DFT results

Pb_Te× (next to 1 Mg, 2 Pb and 3 Sn) in MgPbSn₂Te₄ (space group P2/m) (32-atom supercell, referenced to the pure elements) was studied in HSE06 hybrid DFT (remark: doubtful: it includes the strain energy of another functional's geometry), where its formation energy E_f equals 2.00 eV. Ni₆S₂Si (space group I4mm) was studied in DFT (PBEsol), where its average DOS within approximately ±0.2 eV of the Fermi level equals 0.572 states/eV per atom, its Hill-averaged shear modulus G_H equals 71.78 GPa, its VRH Young's modulus equals 189.0 GPa, its elastic stiffness c11 equals 248.1 GPa, its elastic stiffness c12 equals 135.3 GPa and its elastic stiffness c13 equals 124.1 GPa. Ti_Nb× in HfN₆NbTi₄ (space group P4mm) (periodic cell with 48 atoms) was studied in HSE06 hybrid DFT, where its average DOS within approximately ±0.4 eV of the Fermi level equals 0.330 states/eV per atom. Within HSE06 hybrid DFT, the (110) surface of K2SnBr4 (space group C2/m) (8.1 Å film) is found to have an average nearest-neighbor distance ⟨d_NN⟩ of 2.917 Å, a z_max − z_min of the slab's atomic positions of 7.237 Å and a minimum interatomic distance of 2.719 Å. A film with its surfaces parallel to the (001) planes of IrNb (ca. 10 Å thick, outermost niobium exchanged for hafnium) was studied in r2SCAN meta-GGA, where its work function Φ equals 4.05 eV. C₄NO₃Ti₈ (space group R3̄m) was studied in SevenNet-l3i5 (machine-learned potential), where its K_0 equals 214 GPa. Within AM05, MgO₄Ru(001) surface (space group P2/c) (10.1-Å-thick slab) is found to have an E_surf of 1.18 J/m2. CuTi₄Zn (space group P4/mmm) was studied in r2SCAN meta-GGA, where its mean atomic volume equals 15.6 Å³ per atom.